Crystal & Symmetry & System & Theory & Remark & Result \\
\hline
Ge & #227 & strained along the (111) plane normal, no lateral cell relaxation & DFT (r2SCAN) & - & in-plane normal stress σ_[1-10] at σ$_{max}$ (+ for tension) 1.79 GPa; in-plane normal stress component orthogonal to [1-10] at the stress maximum (positive if tensile) 1.79 GPa; minimum Ge–Ge distance at maximum stress among atoms that are neighbors in the unstrained crystal 2.52 Å; longest Ge–Ge bond length at peak stress (bonds as defined in the unstrained crystal) 2.88 Å \\
CoSi$_2$ & #225 & fluorite-type structure, in uniaxial strain normal to (110), lateral lattice held & DFT (r2SCAN) & past the first instability in r2SCAN & in-plane normal stress σ_[001] at σ$_{max}$ (+ for tension) 12.4 GPa; in-plane normal stress component orthogonal to [001] at the stress maximum (positive if tensile) 13.3 GPa; shortest interatomic distance d(Co–Si) at the highest stress for pairs that were neighbours before straining 2.35 Å; longest Co-Si distance at maximum stress among pairs that are neighbours in the undeformed lattice 2.64 Å; minimum Si–Si distance at maximum stress among atoms that are neighbors in the unstrained crystal 2.49 Å; longest Si–Si bond length at peak stress (bonds as defined in the unstrained crystal) 3.00 Å \\